Simulation summary

Compound, System, Theory, Remark, Initial-state O 1s binding-energy shift (relative to its element's mean in the defect-free film) [eV], Initial-state O 1s binding-energy shift (relative to the same atom without the defect) [eV]
amorphous InGaZnO4, "O atom (bonded to 3 In and 1 Zn; 3.56 Å from the defect) at interstitial H (charge -1; as a hydroxyl; nearest metals Ga at 2.6 Å, Zn at 2.6 Å, Zn at 2.7 Å, In at 3.0 Å and Ga at 3.2 Å)", r²SCAN, "not checked against measurements; a learned potential made the glass; it may ionize in a larger cell; metals trap two of the electrons, and in HSE06 such forms are almost never as stable as charge +1; includes a lasting rearrangement of the glass; without the cell's charged background, about 0.2 eV higher per unit of positive charge; with the core hole its sign may differ", -0.56, -0.26
"indium zinc oxide (amorphous, 1 In per 2 Zn)", "O atom (bonded to 2 In and 2 Zn; 2.43 Å from the defect) at an O vacancy (charge +2; the missing O was bonded to 3 In and 2 Zn; nearest metals Zn at 2.2 Å, In at 2.4 Å, In at 2.4 Å, Zn at 2.4 Å and In at 2.6 Å)", r²SCAN, "not checked against measurements; a learned potential made the glass; without the cell's charged background, about 0.2 eV higher per unit of positive charge; with the core hole its sign may differ", -0.10, 0.51
"amorphous mixed oxide of indium, gallium and zinc in the atomic proportions 2:2:1", "O atom (of a hydroxyl; neighbours In at 2.09 Å (which has 5 O), In at 2.28 Å (6 O); H at 0.977 Å; 0.98 Å from the defect) at interstitial H (charge +1; as a hydroxyl; nearest metals In at 2.4 Å, In at 2.6 Å, Ga at 2.7 Å, In at 3.1 Å and In at 3.3 Å)", r²SCAN, "not checked against measurements; a learned potential made the glass; includes a lasting rearrangement of the glass; without the cell's charged background, about 0.2 eV higher per unit of positive charge; with the core hole its sign may differ", 0.46, 0.47
"gallium zinc oxide (amorphous, 1 Ga per 2 Zn)", "O atom (bonded to 1 Ga and 3 Zn; 3.66 Å from the defect) at interstitial H (charge +1; as a hydroxyl; nearest metals Zn at 2.5 Å, Zn at 2.5 Å, Zn at 2.5 Å, Zn at 2.9 Å and Ga at 2.9 Å)", r²SCAN, "not checked against measurements; a learned potential made the glass; without the cell's charged background, about 0.2 eV higher per unit of positive charge; with the core hole its sign may differ", 0.71, 0.03
"amorphous mixed oxide of indium, gallium and zinc in the atomic proportions 1:1:4", "O atom (bonded to 1 In, 1 Ga and 1 Zn; 3.04 Å from the defect) at an O vacancy (charge 0; the missing O was bonded to 1 In, 1 Ga and 1 Zn; nearest metals In at 1.1 Å, Zn at 1.8 Å, Ga at 2.9 Å, Zn at 3.1 Å and Zn at 3.3 Å)", r²SCAN, not checked against measurements; a learned potential made the glass; with the core hole its sign may differ, -0.47, -0.14
amorphous In2O3, "O atom (bonded to 4 In; 3.86 Å from the defect) at an O vacancy holding two H (charge 0; as two H on metals; the missing O was bonded to 4 In; nearest metals In at 1.8 Å, In at 2.4 Å, In at 2.5 Å, In at 3.1 Å and In at 3.7 Å)", r²SCAN, not checked against measurements; a learned potential made the glass; with the core hole its sign may differ, -0.15, -0.26
"indium zinc oxide (amorphous, 1 In per 1 Zn)", "O atom (bonded to 2 In and 1 Zn; 3.22 Å from the defect) at an O vacancy (charge +2; the missing O was bonded to 2 In and 2 Zn; nearest metals Zn at 2.1 Å, In at 2.3 Å, In at 2.5 Å, Zn at 3.0 Å and Zn at 3.1 Å)", r²SCAN, "not checked against measurements; a learned potential made the glass; without the cell's charged background, about 0.2 eV higher per unit of positive charge; with the core hole its sign may differ", -0.23, 0.12
"amorphous mixed oxide of indium, gallium and zinc in the atomic proportions 3:2:1", "O atom (bonded to 3 In; 3.30 Å from the defect) at interstitial H (charge +1; as a hydroxyl; nearest metals Ga at 2.4 Å, Ga at 2.7 Å, In at 2.8 Å, Ga at 3.1 Å and Ga at 3.4 Å)", r²SCAN, "not checked against measurements; a learned potential made the glass; without the cell's charged background, about 0.2 eV higher per unit of positive charge; with the core hole its sign may differ", -0.09, 0.05
"amorphous mixed oxide of indium, gallium and zinc in the atomic proportions 2:3:1", "O atom (bonded to 1 In, 2 Ga and 1 Zn; 2.68 Å from the defect) at interstitial H (charge -1; as a hydroxyl; nearest metals Zn at 2.5 Å, Ga at 2.6 Å, In at 2.8 Å, In at 2.9 Å and In at 3.0 Å)", r²SCAN, "not checked against measurements; a learned potential made the glass; metals trap two of the electrons, and in HSE06 such forms are almost never as stable as charge +1; includes a lasting rearrangement of the glass; without the cell's charged background, about 0.2 eV higher per unit of positive charge; with the core hole its sign may differ", 0.26, 0.12
"amorphous mixed oxide of indium, gallium and zinc in the atomic proportions 1:3:2", "O atom (bonded to 2 Ga and 1 Zn; 3.23 Å from the defect) at interstitial H (charge -1; as H on metal; nearest metals Zn at 1.6 Å, Ga at 1.8 Å, Zn at 2.8 Å, Zn at 2.9 Å and Ga at 2.9 Å)", r²SCAN, "not checked against measurements; a learned potential made the glass; usually not the lowest form at this charge; without the cell's charged background, about 0.2 eV higher per unit of positive charge; with the core hole its sign may differ", -0.12, -0.07
"amorphous mixed oxide of indium, gallium and zinc in the atomic proportions 4:1:1", "O atom (bonded to 2 In and 1 Ga; 3.09 Å from the defect) at an O vacancy holding two H (charge +2; as one H on metal and a hydroxyl; the missing O was bonded to 2 In, 1 Ga and 1 Zn; nearest metals In at 1.6 Å, Ga at 2.4 Å, In at 2.5 Å, Zn at 2.8 Å and In at 3.7 Å)", r²SCAN, "not checked against measurements; a learned potential made the glass; without the cell's charged background, about 0.2 eV higher per unit of positive charge; with the core hole its sign may differ", -0.40, -0.22
"amorphous mixed oxide of indium, gallium and zinc in the atomic proportions 5:1:3", "O atom (bonded to 3 In and 1 Zn; to 2 In and 2 Zn without the defect; 3.86 Å from the defect) at interstitial H (charge -1; as a hydroxyl; nearest metals Zn at 2.7 Å, In at 2.8 Å, In at 2.8 Å, In at 2.8 Å and Zn at 2.9 Å)", r²SCAN, "not checked against measurements; a learned potential made the glass; it may ionize in a larger cell; metals trap two of the electrons, and in HSE06 such forms are almost never as stable as charge +1; includes a lasting rearrangement of the glass; without the cell's charged background, about 0.2 eV higher per unit of positive charge; with the core hole its sign may differ", -0.04, 0.01